Computed values

α-cristobalite SiO2(101) with a single-silanol density of 4.9 nm⁻², reaction O-H* + GeF4 → O-GeF3* + HF (first ligand exchange), calculated in a cell of 1.63 square nanometers by RPBE//r2SCAN+rVV10 (remark: not checked against measurements) → pre-reaction adsorption energy (negative = energetically favorable) 0.29 eV, energy of reaction ΔE_r (reactants and products both separated) 0.15 eV
2×1-reconstructed Si(100) surface with each dimer atom capped by a single hydrogen atom, reaction Si-H* + MgCp2 → Si-C5H5* + MgH(C5H5) (ligand's swap with surface hydrogen), calculated in a cell of 1.18 square nanometers by rev-vdW-DF2//r2SCAN+rVV10 (remark: not checked against measurements) → pre-reaction adsorption energy (negative = energetically favorable) -0.51 eV, energy of reaction ΔE_r (reactants and products both separated) 0.98 eV, ΔE (separated reactants → adsorbed products, before desorption) 0.74 eV, gaseous product desorption energy 0.25 eV
Ge(100)-(2×1), with one H on each dimer atom, reaction Ge-H* + Ti(OiPr)4 → Ge-Ti(OiPr)3* + iPrOH (ligand exchange on a hydrogen-ended surface), 1.28 nm² cell by RPBE//r2SCAN+rVV10 (remark: not checked against measurements) → ΔE_ads before reaction (negative if bound) 0.50 eV, E_rxn (separated products vs. separated reactants) 0.69 eV, reaction energy ΔE, separated reactants → adsorbed products (before desorption) 1.37 eV, product desorption energy -0.68 eV
β-Si3N4(0001) with 6.0 NH2 and 6.0 NH per nm², reaction N-H* + SnMe(NMe2)3 → N-SnMe(NMe2)2* + HNMe2 (first ligand exchange), 1.50 nm² cell by HSE06-D3(BJ)//r2SCAN+rVV10 with a ωB97M-V cluster correction (remark: not checked against measurements) → pre-reaction adsorption energy (negative = energetically favorable) -0.78 eV, energy of reaction ΔE_r (reactants and products both separated) -0.74 eV, ΔE (separated reactants → adsorbed products, before desorption) -1.18 eV, gaseous product desorption energy 0.45 eV